Calculated properties

transition state of carbon in-diffusion at the silicon-terminated IrSi(011) surface, axes b < a < c, 1.3 C atoms/nm², between its most stable site up to 2.15 Å deep and that 2.15 to 4.3 Å deep | rev-vdW-DF2 (remark: a whole plane shifted sideways, so it may depend on the slab's size) | maximal displacement magnitude among host atoms 0.97 Å | host-lattice strain energy 2.48 eV
the gas-phase reaction TaO(OMe)3 → TaO(OMe)2 + OMe | a collision-limit estimate on ωB97M(2)//PBE0-D3(BJ) (remark: not checked against measurements) | upper-limit estimate of log10(k<sub>∞</sub> / s⁻¹) at T = 200 °C -33.1 | upper-limit estimate of log10(k<sub>∞</sub> / s⁻¹) at T = 300 °C -23.9 | upper-limit estimate of log10(k<sub>∞</sub> / s⁻¹) at T = 400 °C -17.4
cubic Au (gold) [Fm-3m, no. 225], Cl<sub>i</sub> defect | LAK + defect scattering theory | residual resistivity per atomic percent in the dilute limit 7.18 μΩ cm per at.%
amorphous SiO2 with 4.1 OH per nm², reaction C3H9OSi* + H* → C3H10OSi at a full inhibitor layer of hexamethyldisilazane (bound by SiMe3(NHSiMe3) + H* → SiC3H9* + SiC3H11N; 2.8 per nm²), 1.45 nm² cell | transition-state theory on rev-vdW-DF2//r²SCAN+rVV10 (remark: r2SCAN+rVV10 missed its lab check on layers' densities and losses; a lower path may exist; an unconfirmed saddle; one patch of a glass that a learned potential made; the slab has a lower form; with estimated vibrations) | Arrhenius activation energy of the forward reaction at 250 °C 1.44 eV | log10 k<sub>fwd</sub> (k<sub>fwd</sub> in s⁻¹) at 250 °C -0.4 | log10(k<sub>rev</sub>/s⁻¹) at 250 °C 10.8
transition state of the gas-phase oxidative addition Ru(chd)(CO)2 + CH4 → RuH(CH3)(chd)(CO)2, singlet path; chd: 1,3-cyclohexadiene | ωB97X-D3(BJ) | magnitude of the imaginary vibrational frequency 740 cm^-1 | net Hirshfeld charge on the first reactant moiety 0.11 e
β-phase Ga<sub>2</sub>O<sub>3</sub> (C2/m) doped on Ga sites to Sb/(Sb + Ga) = 2.5 at.% (9.5×10²⁰ Sb atoms/cm³), periodic array of neutral dopants, site beside 6 O, at the undoped r2SCAN lattice, site symmetry m, no spin-orbit coupling | r2SCAN (remark: not checked against measurements; one dopant per cell can't show mixed charge states) | number of delocalized host-band carriers per dopant atom 0.00
hydroxylated monoclinic HfO<sub>2</sub>(-111) slab carrying 2.3 bridging and 2.3 terminal OH groups per square nanometer, band of the antisymmetric Hf-O stretch of O bonded to three Hf (mixed with the antisymmetric Hf-O stretch of O bonded to two Hf; one mode per cell) at the reacting site after the step O-H* + O-HfCl3* → (O)2HfCl2* + HCl (earlier: HfCl4 binds at O-H and loses Cl as HCl), 1.3 nm² cell | r²SCAN+rVV10 (remark: such values missed their lab check in r2SCAN+rVV10; the product may have lower forms; less sure, as it couples to atoms that were held) | wave number (harmonic) 718 cm^-1 | ω<sub>harm</sub> (D in place of H) 718 cm^-1
gaseous SnCl2(NMe2)2, name: dichlorobis(dimethylamido)tin | ωB97X-D3(BJ) | central atom–ligand distance d(Sn–Cl) 2.314 Å | central atom–ligand distance d(Sn–N) 1.984 Å | Cl–Sn–Cl valence angle 106 degrees | Cl-Sn-N bond angle (min.) 107 degrees | largest chlorine–tin–nitrogen bond angle 114 degrees | N–Sn–N valence angle 109 degrees
Si-terminated CoSi<sub>2</sub>(111) with one Co atom 3.8 Å below the surface replaced by I | RPBE on rescaled rev-vdW-DF2 geometries (remark: the same calculation in rev-vdW-DF2 missed its lab check on pure metals; the thin clean slab is slightly more stable with its upper planes slid) | ΔE<sub>sub</sub> for μ(I) = E(HI gas) − ½ E(H<sub>2</sub> gas) and μ(Co) = E(FM solid Co) 5.02 eV
Heusler ScNi<sub>2</sub>Ga, r2SCAN structure | LAK | average carrier speed at the Fermi level 4.93 ×10⁵ m/s
2×1-reconstructed Si(100) with both atoms of each dimer terminated by one H apiece, reaction SiH3Me → SiH2Me* + H* (opening one of the surface's Si-Si bonds; SiH3Me = methylsilane), 1.18 nm² cell, gas at 10 Pa | transition-state theory on HSE06-D3(BJ)//r²SCAN+rVV10 (remark: r2SCAN+rVV10 missed its lab check on sticking probabilities) | log10 of net reaction events per site per second at 150 °C, disregarding competing reactions -20.6 | log10 of net reaction events per site per second at 250 °C, disregarding competing reactions -16.3 | log10 of net reaction events per site per second at 350 °C, disregarding competing reactions -13.3 | log10 of net reaction events per site per second at 450 °C, disregarding competing reactions -11.1
3C-silicon carbide, C<sub>i</sub> defect, 3C polytype, charge 0, spin 1, about D2d symmetry, nucleus: Si with 4 C at 1.88 to 1.90 Å, 3.05 Å from the atom with the most spin, mean of 4 alike | DD-PBE0 on HSE06 geometries (remark: the isotropic part lacks core polarization) | ²⁹Si isotropic hf coupling (A<sub>xx</sub> + A<sub>yy</sub> + A<sub>zz</sub>)/3 -4.37 MHz | anisotropic HF interaction constant b for ²⁹Si (defined by A∥ = a + 2b) -0.39 MHz
tetragonal NiRhAs [P4/nmm, no. 129], r2SCAN structure | r²SCAN + Boltzmann transport with a constant mean free path (remark: this method missed its lab check; the bands' parts of the mean Hall coefficient nearly cancel, so unequal scattering could change even its sign) | apparent carrier concentration from the magnitude of the mean Hall coefficient at 295 K 2.45 ×10²² cm⁻³ | Hall mobility at 295 K normalized to a 1 nm mean free path 0.871 cm2/V·s
substitutional N_O in the a-Al<sub>2</sub>O<sub>3</sub>-based stack between TiN(001) electrodes, O excess 5.2 nm⁻², 9.0 Å from the electrode's outer plane at interface 1, in the amorphous Al2O3, at a site bonded to 3 Al, 8.6×10¹³ per cm² | r2SCAN (remark: one site in one model) | charge state of the defect when the electrode sets the Fermi level 0.00 e | defect-to-electrode electron transfer (Bader charge analysis) 0.00 | Bader charge of the N atom -1.70 e | shortest bond length of the N atom, to Al 1.86 Å
CCCC on Ru(0001) | RPBE//rev-vdW-DF2 (remark: the same calculation in rev-vdW-DF2 missed its lab check) | formation energy (reference species: CH<sub>4</sub>(g), H<sub>2</sub>(g)) 7.39 eV
amorphous Si<sub>3</sub>N<sub>4</sub> with 4.3 NH<sub>2</sub> and 4.3 NH per 100 Å² of surface, (cyclopentadienyl)tris(dimethylamido)hafnium adsorbed on a full inhibitor layer of pivalic acid (bound by tBuCOOH + NH2* → C5H9O2* + NH3; 3.4 per nm²), 1.16 nm² cell, gas at 10 Pa | transition-state theory on ωB97M-V//r²SCAN+rVV10 (remark: not checked against measurements; one patch of a glass that a learned potential made; the slab has a lower form; with estimated vibrations) | common logarithm of the fraction of sites occupied by the intact molecule at equilibrium at 250 °C, disregarding reactions -7.7